Computed values

A (11-20) slab of Ti2CuAl4 (R3m) (5.6 Å film) was studied in hybrid DFT (HSE06), where its work function equals 3.9 eV.